crystal; case; method; remark; result
Ru (0001), bare; "reaction HfCp(NMe2)3 → Hf(C5H5)(NMe2)2* + NMe2* (HfCp(NMe2)3 = (cyclopentadienyl)tris(dimethylamido)hafnium) at a full inhibitor layer of ethanol (bound by EtOH → C2H5O* + ½ H2; 5.7 per nm²), 1.57 nm² supercell, gas pressure 10 Pa"; transition-state theory on r2SCAN+rVV10; "not checked against measurements; a product has no bond to the surface, and might desorb; an unconfirmed saddle; includes a rearrangement of the surface; the inhibitors move aside, over an unknown barrier; with estimated vibrations"; "log10 of the net turnover frequency in s⁻¹ at 150 °C, neglecting competing reactions -20.9; log10 of the net turnover frequency in s⁻¹ at 250 °C, neglecting competing reactions -18.3; log10 of the net turnover frequency in s⁻¹ at 350 °C, neglecting competing reactions -16.4"
methylated a-SiO2 (SiOCH model) with 2.8 Si-CH3 and 1.4 OH per nm²; "reaction tBuCOOH → O2CtBu* + H* (by O-H scission, opening one of the surface's Si-O bonds; tBuCOOH = pivalic acid), 1.45 nm² supercell, gas pressure 10 Pa"; transition-state theory on ωB97M-V//r2SCAN+rVV10; "r2SCAN+rVV10 missed its lab check on sticking probabilities; one patch of a glass that a learned potential made; the product can fall back, so it assumes a further step that takes 1 s; the slab may have a lower form; with estimated vibrations"; "log10 of the net turnover frequency in s⁻¹ at 150 °C, neglecting competing reactions -5.9; log10 of the net turnover frequency in s⁻¹ at 250 °C, neglecting competing reactions -7.5; log10 of the net turnover frequency in s⁻¹ at 350 °C, neglecting competing reactions -8.6; log10 of the net turnover frequency in s⁻¹ at 450 °C, neglecting competing reactions -9.4"
amorphous Al2O3 with 7.2 OH per nm²; "reaction O-[C4H12NSi]* + MoCp2H2 → O-MoH(C5H5)2* + [C4H12NSi]H (MoCp2H2 = bis(cyclopentadienyl)dihydridomolybdenum) at a full inhibitor layer of bis(dimethylamino)dimethylsilane (bound by SiMe2(NMe2)2 + H* → SiC4H12N* + C2H7N; 1.8 per nm²), less one molecule per cell,, 1.11 nm² cell, gas at 10 Pa"; transition-state theory on r2SCAN+rVV10; "not checked against measurements; from a constrained structure, not a true saddle; one patch of a glass that a learned potential made; the slab has a lower form; with estimated vibrations"; "log10 of the net turnover frequency in s⁻¹ at 150 °C, neglecting competing reactions -26.7; log10 of the net turnover frequency in s⁻¹ at 250 °C, neglecting competing reactions -21.9; log10 of the net turnover frequency in s⁻¹ at 350 °C, neglecting competing reactions -18.6"
amorphous HfO2 with 6.7 OH per 100 Å² of surface; "reaction O-H* + HfCp(NMe2)3 → O-Hf(C5H5)(NMe2)2* + HNMe2 (HfCp(NMe2)3 = (cyclopentadienyl)tris(dimethylamido)hafnium) at a full inhibitor layer of bis(dimethylamino)dimethylsilane (bound by SiMe2(NMe2)2 + H* → SiC4H12N* + C2H7N; 1.7 per nm²), 1.19 nm² supercell, gas pressure 10 Pa"; transition-state theory on r2SCAN+rVV10; "not checked against measurements; a product has no bond to the surface, and might desorb; a surface atom is drawn up, over an unknown barrier; one patch of a glass that a learned potential made; with estimated vibrations"; "log10 of the net turnover frequency in s⁻¹ at 150 °C, neglecting competing reactions -20.4; log10 of the net turnover frequency in s⁻¹ at 250 °C, neglecting competing reactions -17.8; log10 of the net turnover frequency in s⁻¹ at 350 °C, neglecting competing reactions -16.1"
amorphous Si3N4, surface groups: 4.3 NH2/nm² + 4.3 NH/nm²; "reaction N-H* + Hf(MeCp)2Me(OMe) → N-Hf(MeCp)2(OMe)* + CH4 (Hf(MeCp)2Me(OMe) = methoxo(methyl)bis(methylcyclopentadienyl)hafnium) at a full inhibitor layer of acetic acid (bound by AcOH + NH2* → C2H3O2* + NH3; 4.3 per nm²), 1.16 nm² supercell, gas pressure 10 Pa"; transition-state theory on r2SCAN+rVV10; "not checked against measurements; a spectator ligand has slipped on or left its metal; its edge-sharing tetrahedra may be unusually reactive; one patch of a glass that a learned potential made; the slab has a lower form; with estimated vibrations"; "log10 of the net turnover frequency in s⁻¹ at 150 °C, neglecting competing reactions -25.8; log10 of the net turnover frequency in s⁻¹ at 250 °C, neglecting competing reactions -21.8; log10 of the net turnover frequency in s⁻¹ at 350 °C, neglecting competing reactions -19.1"
W (110), bare; "reaction AlCl3 → AlCl2* + Cl* at a full inhibitor layer of aniline (bound by aniline → C6H6N* + ½ H2; 2.0 per nm²), less one molecule per cell,, 1.48 nm² supercell, gas pressure 10 Pa"; transition-state theory on r2SCAN+rVV10; "not checked against measurements; the product can fall back, so it assumes a further step that takes 1 s; with estimated vibrations"; "log10 of the net turnover frequency in s⁻¹ at 150 °C, neglecting competing reactions 3.1; log10 of the net turnover frequency in s⁻¹ at 250 °C, neglecting competing reactions 2.5; log10 of the net turnover frequency in s⁻¹ at 350 °C, neglecting competing reactions 2.1"